Simulation summary

When wurtzite-stannite SnHgAg2S4 is calculated with r²SCAN+rVV10, the modulus of elasticity in shear is 12 GPa and the Young's modulus is 34 GPa.

When orthorhombic Ti3B3N (010) in Cmcm is calculated with DFT (r2SCAN), the surface energy σ is 2.10 J/m².

When orthorhombic CrAlMgS4 in Imma is calculated with r²SCAN+rVV10, the modulus of elasticity in shear is 38 GPa and the Young's modulus is 100 GPa.

When tetragonal TaGaSr2O6 in I4/m is calculated with r²SCANh, of the electrons alone, at long wavelengths, the birefringence Δn is 0.007 and the n is 2.001.

We ran hybrid DFT (HSE06) on orthorhombic ZnSnN2 in Pna21 and found that its computed bandgap is 1.34 eV.

When Mo2As3 in C2/m is calculated with phonons alone in r²SCAN, at 300 K, the electron mean free path λ at 300 K (r2SCAN, with any SOC correction) is 3.3 nm and the ρph(300 K) from r2SCAN with any SOC correction is 120.09 μΩ cm.

When orthorhombic CoFe14Ge in Cmmm is calculated with DFT (r2SCAN), the net magnetization is 2.41 μ_B/atom.

When Fe7Ti3O15 in P-1 (gap: own, wavelength: 589, thickness: 50) is calculated with r²SCAN+U with independent particles and r²SCAN+U's gap, the polarization anisotropy of the absorption onset is 0.56 eV, the absorption coefficient at 589 nm is 3.45 per μm, the theoretical maximum solar cell efficiency for a film 50 nm thick is 9.4 % and the electronic contribution to the relative permittivity at the independent-particle level is 6.10.

When triclinic AuSm3O6 in P-1 is calculated with hybrid DFT (HSE06) (remark: 4f levels left out), the computed bandgap is 3.58 eV.

When La2C2Se in C2/c is calculated with Boltzmann equation in r²SCAN (remark: without scattering by electrons; metallic, and in good metals electrons carry most of the heat; the lattice part leaves out scattering by electrons, so may be too high), the max-to-min anisotropy ratio of the phonon thermal conductivity at 300 K from r²SCAN BTE calculations is 1.21, the lowest principal lattice thermal conductivity at 300 K from the phonon Boltzmann equation with r2SCAN force constants is 3.10 W m⁻¹ K⁻¹ and the directionally averaged lattice contribution to the thermal conductivity at 300 K (DFT, r2SCAN) is 3.45 W m⁻¹ K⁻¹.

We ran r²SCAN+rVV10 on orthorhombic In4NiCa (100) in Cmcm (no spin) and found that its surface energy σ is 1.04 J/m².

When double perovskite IrMgCa2O6 is calculated with DFT (r2SCAN), the cell volume per atom is 11.4 Å^3/atom.